When Sc5Al2Ge2 (Pnma) (no spin) is calculated with r2SCAN+rVV10, the formation energy from the elements is -0.6 eV/atom.